Simulation summary

r2SCAN meta-GGA run on H_i defect in amorphous In-Si-Zn oxide, cation ratio In:Si:Zn = 3:1:2, O-site average, CN(O–In) = 4 (remark: a learned potential made the glass; not checked against measurements) finished: energy relative to the average O site (charge +1) = 0.04 eV